Rb2OsBrCl6 in #2 was studied in r2SCAN+rVV10, where its atomic volume equals 30 Å³ per atom.
K(UO2)2(C2O4)2(OH)·2H2O in #11 was studied in r2SCAN+U, where its atomic volume equals 13 Å³ per atom.
Within r2SCAN+rVV10, CdOH in #12 is found to have an atomic volume of 13 Å³ per atom.
Within r2SCAN+U, Li2MgCoCl6 in #146 is found to have an atomic volume of 19 Å³ per atom.
Within r2SCAN meta-GGA, Sr3Zn3In in #63 is found to have an atomic volume of 28 Å³ per atom.
Within r2SCAN meta-GGA, PrPtF7 in #14 is found to have an atomic volume of 15 Å³ per atom.
Ca3V2Si4O14 in #15 was studied in r2SCAN+U, where its atomic volume equals 12 Å³ per atom.
CsMgInF6 in #74 was studied in r2SCAN meta-GGA, where its atomic volume equals 17 Å³ per atom.
Within r2SCAN meta-GGA, LaNiP in #187 is found to have an atomic volume of 19 Å³ per atom.
Within r2SCAN+rVV10, Bi6US12 in #148 is found to have an atomic volume of 26 Å³ per atom.
Within r2SCAN meta-GGA, Mg2NiPdAs2 in #72 is found to have an atomic volume of 17 Å³ per atom.
Within r2SCAN meta-GGA, Nb3Mo3SnSi in R3 is found to have an atomic volume of 17 Å³ per atom.